| compound | symmetry | system | functional | VBM depth below vacuum [eV] |
|---|---|---|---|---|
| AgBi2S3F | P21/m | (010) surface, 5.9 Å film | PBEsol | 5.00 |
| Cs₂K₂OsO₄ | C2/m, No. 12 | (010)-oriented surface, 12.8 Å thin film | AM05 | 1.64 |
| SnAu₂F₈ | - | ultrathin sheet | r2SCAN+rVV10 | 9.27 |
| Al₃BNP₃ | Cm, No. 8 | (010)-oriented surface, 3.5 Å thin film | r2SCAN+D4 | 5.96 |